Computed values

Crystal	Space group	System	Functional	Remark	Result
am-SiO2 with a surface OH concentration of 4.1 per nm²	-	C atom (in C2H4O; bonded to 3 H and C) of reacted MeCHO (inserted into a surface Si-O bond), adsorbate coverage of 0.69 per nm²	HSE06 ΔSCF on r2SCAN+rVV10 geometries	not checked against measurements; one small patch, and a learned potential made the glass; the surface is metastable, as it has a lower form; other products may be lower	core-level C 1s binding-energy shift (relative to C bonded to 3 H and C in gaseous MeCHO) -1.01 eV
gas-phase reaction Ir(MeCp)(cod) + NH3 → Ir(NH2)(cod) + MeCpH	-	cod: 1,5-cyclooctadiene	r2SCAN-D4//ωB97M-V	not checked against measurements; the saddle lies below the separated products; the barrier from the reactants' complex may be much higher	ΔH‡ (298 K), one step, relative to separated reactants 102.7 kJ mol⁻¹
gaseous [BMe2(SMe)]2	-	-	PBE0-D3(BJ)	-	B-C bond length (central atom to ligand) 1.590 angstrom; B-S bond length (central atom to ligand) 1.995 angstrom; q(B) of the central atom, IAO 0.03 e; central-atom B charge from Bader charge analysis 1.81 e; distance between the two central atoms 2.665 angstrom
sublimation 1/2 Y2(C4H14NSi2)6(s) → YC12H42N3Si6(g) (C4H14NSi2 has SMILES C[SiH](C)[N-][SiH](C)C)	-	molecular crystal, space group P-1, Z = 2 in the primitive cell	r2SCAN-D4//rev-vdW-DF2	the same calculation in rev-vdW-DF2 missed its lab check on differences between like compounds	static energy of sublimation ΔE_sub, phonons and molecular vibrations excluded 153.3 kJ mol⁻¹; molar sublimation enthalpy Δ_subH_m(298 K) 145.9 kJ mol⁻¹
anatase TiO2 with 1 N for O and 1 interstitial H in 16 formula units	-	lowest arrangement found, stress-free, space group Pm, the ideal anatase cell's axes a ≤ b	r2SCAN+rVV10	not checked against measurements; includes local shifts around the defects	mean Ti polar displacement ⟨u_a⟩ 0.014 angstrom; polar displacement parallel to b averaged over titanium sites 0.000 angstrom; mean polar displacement Δ_Ti along c 0.002 angstrom; formal-charge ionic polarization 2.5 μC/cm²
InGaZnO4	P2/m, no. 10	nearest-neighbor Sn_In–Mg_Zn pair, Ga/Zn row ordering, q = +1, In site with 6 In–O bonds of 2.17–2.23 Å	r2SCAN meta-GGA	-	q_Bader(O) for one atom 1.0 Å from the defect center -1.34 e; q_Bader(O) for one atom 2.1 Å from the defect center -1.37 e; average partial charge from Bader analysis of 2 oxygen atoms 2.5 Å away from the defect center -1.29 e; q_Bader(In) for one atom 2.9 Å from the defect center 1.94 e; q_Bader(In) for one atom 3.0 Å from the defect center 1.94 e; q_Bader(O) for one atom 3.0 Å from the defect center -1.28 e
C solute at the Ir Σ5(210)[001] STGB (fcc)	-	interstitial solute, 6.05×10¹⁴ atoms/cm²	PBEsol + Landauer transport	the same calculation in r2SCAN missed its lab check on pure metals' clean boundaries; the solute changed the boundary's structure; may not be converged	RA_doped − RA_clean 0.451 fΩ m²; area-normalized resistance 0.899 fΩ m²; electron reflection coefficient R (mean) 65.0 %; Landauer G/A 0.7230 ×10¹⁵ S/m²
slab of Si(111) in which every first-layer atom is bonded to one CH3	-	etch step (*Si)3Si(CH3) + H2O(g) + H2O(g) → (*Si)3Si(OH) + CH4(g) + H2O(g) (H2O replacing CH3, with a second H2O as the proton's relay), 1.15 nm² surface cell	HSE06-D3(BJ)//r2SCAN+rVV10	its k-points omit Γ, so the gap may be too wide	vacuum-referenced energy of the slab's lowest unoccupied state after reaction and desorption of any volatile product -2.61 eV
gas-phase reaction Si(nPr)(OMe)3 → Si(OMe)3 + nPr	-	-	PBE0-D3(BJ)	-	reaction enthalpy for bond cleavage at 298 K 374.0 kJ mol⁻¹; entropy of reaction, ΔS_rxn (T = 298 K, P = 1 bar) 197 J/(mol K)
rocksalt-structured AlN with 16.7% of its cation sites taken by Ca and 8.33% by V	-	no applied stress, one SQS realization with cell contents Al36Ca8V4N48	HSE06 on r2SCAN+rVV10 geometries	not checked against measurements	E_VBM − E_VBM(wurtzite), aligned at the anions -0.16 eV; E_CBM − E_CBM(wurtzite), aligned at the anions 0.06 eV
Ru	P63/mmc	free-standing 1.35 nm thick (11-20) film, 10 atomic layers, 300 K, current along [1-100]	r2SCAN meta-GGA	not checked against measurements; magnetic here, unlike the bulk, perhaps spuriously; functionals differ widely on its moments	Sharvin conductance per width G_Sh/W at a Fermi-level offset of -0.2 eV 11.3 G₀/nm; Sharvin conductance per width G_Sh/W at a Fermi-level offset of -0.1 eV 12.3 G₀/nm; Sharvin conductance per width G_Sh/W at a Fermi-level offset of +0.1 eV 14.7 G₀/nm; Sharvin conductance per width G_Sh/W at a Fermi-level offset of +0.2 eV 15.2 G₀/nm
free pair of neutral phosphorus and cadmium atoms	-	pair energy minus the sum of the isolated-atom energies, lowest state found	scalar-relativistic CCSD(T)	not checked against measurements	E_int at R = 0.7 Å 476.3 eV; E_int at R = 0.8 Å 290.8 eV; E_int at R = 0.9 Å 176.9 eV; E_int at R = 1 Å 110.1 eV; E_int at R = 1.1 Å 70.34 eV; E_int at R = 1.2 Å 46.07 eV
Pca2₁ HfO2 with 6.25% La on cation sites, compensated by vacancies on 1.56% of O sites	-	(001) film, -3% epitaxial strain, one Hf30La2O63 SQS supercell	r2SCAN+rVV10	-	effective number of nearest neighbors of La 6.6; mean interatomic distance from La to its bonded neighbors 2.387 angstrom; effective number of nearest neighbors of Hf 6.6; mean interatomic distance from Hf to its bonded neighbors 2.106 angstrom; effective number of nearest neighbors of O 3.3; mean interatomic distance from O to its bonded neighbors 2.109 angstrom
gas-phase dissociation Mg(NH2)(NEt2) → Mg(NEt2) + NH2	-	-	B2GP-PLYP-D3(BJ)//ωB97X-D3(BJ)	not checked against measurements	D_0 3.60 eV
dissociative attachment process e + GeFCl3 → Cl + GeFCl2⁻ in the gas phase	-	-	PBE0-D3(BJ)//ωB97X-D3(BJ)	not checked against measurements	reaction threshold energy from thermochemistry at 0 K 0.07 eV
Pd5Pb3	C2/c	r2SCAN structure, axes c < b < a	r2SCAN with spin–orbit coupling + Boltzmann transport with a constant relaxation time	the same calculation in r2SCAN missed its lab check on Hall coefficients for a constant mean free path	low-field ordinary Hall constant at 295 K, averaged over field directions (positive if hole-like) 0.966 ×10⁻¹⁰ m³/C
w-AlN	-	nearest-neighbor V_Al–Hf_Al pair, most favourable atomic arrangement for each defect charge	HSE06 hybrid DFT	not checked against measurements	lowest principal elastic dipole moment at charge -2 and E_F = E_v (positive sign: defect expands the lattice) -12.0 eV; P_2 (principal elastic dipole components ordered P_1 ≤ P_2 ≤ P_3, positive = expansive), q = -2, E_F = E_VBM 27.6 eV; elastic dipole tensor, max. principal value (q = -2, E_F at VBM, > 0 for expansion) 30.5 eV
Mo(CO)4* dissociation to Mo(CO)3* + CO* on β-Mo2N(001) (Mo/N termination)	-	-	r2SCAN+rVV10//rev-vdW-DF2	this method puts whole depositions too far uphill; a bond is so stretched that an adsorbate may be little more than its pieces; a ligand is bound by another atom than usual	ΔE_r (each adsorbed species calculated separately) -0.19 eV
reaction of HF with SiH3Cl in water to give HCl and SiH3F	-	un-ionized molecules at 1 M in pure water, without explicit solvation	r2SCAN-D4/SMD//B3LYP-D4	checked against only a few measurements; the continuum hydrates HF too weakly	reaction Gibbs energy Δ_rG at 25 °C -27.5 kJ mol⁻¹
free-standing 2H-WSe2 monolayer with Ni at the W site	-	-	HSE06 hybrid DFT	such values missed their lab check	(-/2-) charge transition level above the VBM 2.27 eV; (-/2-) charge transition level below the CBM -0.19 eV; charge-state transition energy E(-1/-2) on the absolute vacuum scale -3.20 eV
reaction Cu(iPr-amd)* → Cu* + iPr-amd* on Al-terminated θ-CuAl2(001) precovered with 21.9 Cu per nm²	-	1.83 nm² cell, iPr-amd: N,N'-diisopropylacetamidinate	rev-vdW-DF2	this method missed its lab check on clean surfaces' barriers; the saddle has no imaginary mode on a rigid slab; the surface itself rearranges; counts from the reactant's rearranged layer; the layer is metastable	transition-state energy relative to the gas-phase reactant -4.22 eV; E_TS(covered) − E_TS(clean), both relative to the gas phase -0.52 eV
reaction 3 Ir(C2H4)2Cp(g) + 10 SiH2I2(g) → Ir3Si5(s) + 3 CpH(g) + 5 SiI4(g) + 6 C2H4(g) + 17/2 H2(g)	-	-	CCSD(T) with measured sublimation enthalpies and rev-vdW-DF2's formation energy of the solid	-	reaction enthalpy ΔH at T = 298 K -5.27 eV
amorphous In-Ga-Zn-O (In:Ga:Zn = 1:3:6)	-	Ga atom (bonded to 4 O; 2.83 Å from the defect) at an O vacancy holding one H (charge +1; as H on metal; the missing O was bonded to 1 Ga and 3 Zn; nearest metals Zn at 1.8 Å, Zn at 1.9 Å, Zn at 2.3 Å, Ga at 2.8 Å and Zn at 3.3 Å)	r2SCAN meta-GGA	such values missed their lab check; a learned potential made the glass	⁷¹Ga quadrupolar coupling constant C_Q 25.3 MHz; EFG asymmetry parameter η 0.89
one added water molecule (whole or as two hydroxyls) in amorphous In-Zn oxide (In:Zn = 1:5)	-	at a site beside a void where it rests at charge 0 as two hydroxyls, with O bonded to Zn at 1.94 Å, Zn at 1.98 Å, Zn at 2.30 Å, and O bonded to Zn at 1.97 Å, Zn at 2.16 Å, Zn at 2.22 Å	DD-PBE0	a learned potential made the glass; not checked against measurements, and a related check on crystals missed; one site in one model	energy difference ΔE (two hydroxyls minus intact molecule) -1.09 eV
gaseous NbI4	-	name: niobium tetraiodide	ωB97X-D3(BJ)	-	Hirshfeld partial charge on niobium 0.40 e; Hirshfeld (stockholder) charge of each I atom -0.10 e; Hirshfeld ρ_s(Nb) 0.79; Hirshfeld spin population on each I atom 0.05
monoclinic HfO2	-	In_Hf center, charge state -1, free-carrier scattering neglected, defect concentration 1 × 10²⁰ cm⁻³, directionally averaged	r2SCAN + T-matrix and Boltzmann transport	this method missed its lab check on dopants that give free carriers; the defect's scattering is probably a little low; the host's anharmonic force constants fit less well than usual	κ_L at 200 K 19.9 W/(m·K); κ_L at 400 K 9.17 W/(m·K); κ_L at 600 K 6.17 W/(m·K)
amorphous In-Ga-Zn-O (In:Ga:Zn = 3:1:1)	-	In atom (neighbours O at 2.11, 2.13, 2.15 and 2.21 Å; nearest metal Zn at 2.98 Å; 2.12 Å from the defect) at an O vacancy (charge +1; the missing O was bonded to 3 In; nearest metals In at 1.9 Å, In at 2.1 Å, In at 2.7 Å, Zn at 3.2 Å and In at 3.6 Å)	r2SCAN meta-GGA	not checked against measurements; a learned potential made the glass; this method's Ga and In couplings were 30 to 70% too small in two measured radicals; the isotropic part lacks core polarization; this form is never the stable one in HSE06	isotropic part of the ¹¹⁵In hyperfine tensor 1516 MHz; smallest-magnitude principal value of the ¹¹⁵In hyperfine tensor 1441 MHz; ¹¹⁵In A-tensor principal value (middle by absolute value) 1443 MHz; ¹¹⁵In hyperfine coupling tensor principal component (largest in magnitude) 1662 MHz
hydroxylated (0001) surface of α-Al2O3 with a bridging OH density of 15.3 nm⁻²	-	surface Al atom (bonded to 5 O, and to O of the adsorbate; 0.9 Å below the adsorbate-free surface's top heavy atom) beside the adsorbed product of the step OH* + MeSO3H → O3SMe* + H2O, adsorbate coverage of 0.73 per nm²	r2SCAN ΔSCF on r2SCAN+rVV10 geometries	its lab check passed, but had no case like this; its calibration, in a metal, may not carry over; the product may have lower forms	Al 2p3/2 core-level binding energy (CLBE, from the surface's pre-adsorption vacuum level, aligned to one measured peak) 77.83 eV
amorphous Si2N2O with 1.7 NH2, 3.4 OH and 3.4 NH per nm²	-	reaction N-H* + Si2H6 → N-SiH3* + SiH4, 1.18 nm² cell, gas at 10 Pa	transition-state theory on HSE06-D3(BJ)//r2SCAN+rVV10	r2SCAN+rVV10 missed its lab check on sticking probabilities; its edge-sharing tetrahedra may be unusually reactive; one patch of a glass that a learned potential made; the slab has a lower form; with estimated vibrations	log10 of the site-normalised net rate (s⁻¹) at 150 °C, parallel reactions not considered -13.2; log10 of the site-normalised net rate (s⁻¹) at 250 °C, parallel reactions not considered -10.6; log10 of the site-normalised net rate (s⁻¹) at 350 °C, parallel reactions not considered -8.7; log10 of the site-normalised net rate (s⁻¹) at 450 °C, parallel reactions not considered -7.4
gas-phase reaction IrCp(C2Me2)(CO) → IrCp(CO) + butyne	-	C2Me2: 2-butyne, butyne: 2-butyne	a collision-limit estimate on r2SCAN-D4//PBE0-D3(BJ)	not checked against measurements; a ground state's spin is unsure	upper limit of log10 k∞ (k∞ in s⁻¹) at 200 °C -6.4; upper limit of log10 k∞ (k∞ in s⁻¹) at 300 °C -1.8; upper limit of log10 k∞ (k∞ in s⁻¹) at 400 °C 1.3
free-standing (11-20) film of 4 cation layers cut from hexagonal (P-3m1) La2O3	-	indexing cell: 3.9 × 3.9 × 6.1 Å, adsorbates: none	r2SCAN+rVV10	not checked against measurements	average bond length in cation layer 1 from the surface (averaged over both surfaces) 2.322 angstrom; average bond length in cation layer 2 from the surface (averaged over both surfaces) 2.465 angstrom
W5Si3	I4/mcm, no. 140	-	r2SCAN+rVV10//rev-vdW-DF2	-	enthalpy of formation at 298 K (harmonic approximation) -0.166 eV/atom